Calculated properties

## CuMgCsSe$_{2}$ (Cmme, no. 67)
PBEsol results
E$_{f}$: -0.92 eV atom⁻¹